Computed values

We ran r2SCAN+rVV10 on cristobalite-type PON (I2_12_12_1) and found that its density is 2.79 g/cm³, its energy above competing phases is -58 meV/atom and its cohesive energy is 5.04 eV/atom.
When Na5AsSe4Br2 (Amm2) (gap: G0W0, wavelength: 589, thickness: 500) is calculated with r2SCAN with independent particles and G0W0's gap, the spread of the onset of absorption between polarisations is 0.39 eV, the absorption coefficient at 589 nm is 0.00 per μm, the limiting solar efficiency of a film 500 nm thick is 1.2 %, the electronic permittivity by independent particles is 3.59 and the Abbe number is 19.1.
When Sc3N2S (P-3m1) is calculated with r2SCAN, the shear modulus is 122 GPa and the Young's modulus is 295 GPa.
When GeTe2O6 (P2_1/c) (temperature: 300) is calculated with PBEsol, the lattice thermal conductivity in its best direction at 300 K by the Boltzmann equation in PBEsol is 8.40 W/(m K), the mean lattice thermal conductivity with one isotope of each element at 300 K by the Boltzmann equation in PBEsol is 5.25 W/(m K), the share of the heat-carrying phonons' scattering that is by four-phonon collisions at 300 K by the Boltzmann equation in PBEsol is 8.0 %, the free path beyond which half of the heat is carried at 300 K by the Boltzmann equation in PBEsol is 40.8 nm, the lattice thermal conductivity along a at 300 K by the Boltzmann equation in PBEsol is 8.28 W/(m K) and the lattice thermal conductivity along b at 300 K by the Boltzmann equation in PBEsol is 3.00 W/(m K).
We ran r2SCAN on SnZr3C (Pm-3m) and found that its formation energy is -0.6 eV per atom.
We ran r2SCAN on the Ni2Y2Se (01-18) surface (R-3m) and found that its work function is 3.5 eV.
We ran r2SCANh on orthorhombic W3Lu2O12 and found that its calculated band gap is 6.0 eV.
When the Ni2Sc6N (010) surface (P2_1/c) (no spin) is calculated with r2SCAN, the surface energy is 1.4 J/m².
When HgMgO2 (R-3m) is calculated with HSE06, with r2SCAN's spin-orbit correction, the calculated band gap in the photodiode is 3.08 eV.
We ran r2SCAN on Mn2VB4 (Immm) and found that its volume is 8 Å³ per atom.
When Y3PrS6 (P2_1/m) is calculated with a photodiode's simulation (drift-diffusion, with HSE06's gap and AMSET on r2SCAN's bands), the photodiode bandwidth is 12.46 GHz, the bandwidth-efficiency product is 11.59 GHz and the saturation current density is 2906.8 A/cm².
We ran r2SCAN on ZnMg4Se5 (P2_1) and found that its net magnetic moment is 0.0 μB per atom.
When Mg3IrO6 (R-3) is calculated with Meep, on r2SCAN with the gap of HSE06, the wire-grid extinction ratio at 248 nm is 2.1 dB and the wire-grid transmittance at 248 nm is 66 %.
When In2C3N6 (R-3c) is calculated with r2SCAN+rVV10, the formation energy is -0.1 eV per atom.
When SnInCuSe4 (Imma) is calculated with r2SCAN, the volume is 24 Å³ per atom.
When InMg2AgSe4 (Cm) is calculated with r2SCAN's bands fitted to HSE06's (with spin-orbit coupling), the band gap of the bands used, in HSE06 with spin-orbit coupling is 1.15 eV.